When Mg<sub>3</sub>SnSi<sub>2</sub>O<sub>8</sub> in C2/m, monoclinic (biaxially strained by -2% in the (100) plane) is calculated with HSE, the calculated min. direct gap is 3.408 eV, the total energy per atom referenced to zero strain is 6.045 meV atom⁻¹ and the mean in-plane stress (negative in compression) is -3.856 GPa.
We ran GGA-PBEsol on CaAt<sub>2</sub> in P-3m1, trigonal (biaxially strained by +2% in the (0001) plane) and found that its calculated min. direct gap is 2.741 eV.
We ran HISS on C<sub>12</sub>H<sub>16</sub>Cl<sub>4</sub>N<sub>2</sub>O<sub>6</sub>Pt in P-1, triclinic (at a pressure of 4 GPa) and found that its calculated min. direct gap is 2.963 eV.
When CuAgZnSiSe<sub>2</sub>Te<sub>2</sub> in C2, monoclinic is calculated with HSE, the calculated min. direct gap is 0.968 eV.
When HgPb<sub>4</sub>S<sub>3</sub>Se<sub>2</sub> in I4/mmm, tetragonal is calculated with MGGAC, the calculated min. direct gap is 1.334 eV.
When Ca<sub>4</sub>Bi<sub>2</sub>O in I4/mmm, tetragonal is calculated with HSE12, the calculated min. direct gap is 2.046 eV.
When Li2CdSiSe4 in Pmn21 is calculated with HSE, the calculated min. direct gap is 3.030 eV and the optical transition energy (median) is 6.972 eV.
We ran LDA on weberite-type La<sub>3</sub>NbO<sub>7</sub> in Pnma, orthorhombic and found that its calculated min. direct gap is 2.950 eV.
We ran r²SCAN+D3(BJ) on C4H9NO4Se in Pc (at 2 GPa) and found that its calculated min. direct gap is 4.137 eV.
When C4H6O2Se2 in P-1 is calculated with TASK, the calculated min. direct gap is 2.405 eV.
We ran HSE on gamma-CsPbI<sub>3</sub> ((001) plane strained biaxially by +1.5%, remaining dimensions unchanged) and found that its calculated min. direct gap is 3.307 eV.
When MgPbZn2Se4 in I-42m (on the lattice of MgCdZn2Se4) is calculated with LDA, the calculated min. direct gap is 1.827 eV.